First-principles data

- Ba3Ag3Cd2GaGe6 (F222, No. 22): optB88-vdW (remark: doubtful: it includes the strain energy of another functional's geometry) formation enthalpy -0.40 eV atom⁻¹